Calculated properties

hydroxylated α-cristobalite SiO2(101) (single silanols, 4.9 OH/nm²), band of the O-H stretch of weakly hydrogen-bonded OH bonded to Si (the lower in wavenumber of 2 such; one mode per cell) at the reacting site before the step O-HfI3* + H → O-HfI2* + HI (earlier: HfI4 binds at O-H and loses I as HI), supercell cross-section 1.6 nm² / r2SCAN+rVV10 (remark: such values missed their lab check in r2SCAN+rVV10) / vibrational frequency in the harmonic approximation 3617 1/cm / harmonic wavenumber after deuteration (H → D) 2635 1/cm
β-Si3N4(0001) with 6.0 NH2 and 6.0 NH per nm², band of the twist of NH2 bonded to Hf and Si (the highest in wavenumber of 3 such; one mode per cell) at the reacting site after the step N-H* + HfBr4 → N-HfBr3* + HBr, 1.5 nm² cell / rev-vdW-DF2 (remark: such values missed their lab check in r2SCAN+rVV10; the product may have lower forms) / vibrational frequency in the harmonic approximation 935 1/cm